Computed values

formula	space group	functional	modulus of rigidity [GPa]	Young's modulus [GPa]
Ti8C2N5	Immm	DFT (r2SCAN)	174	426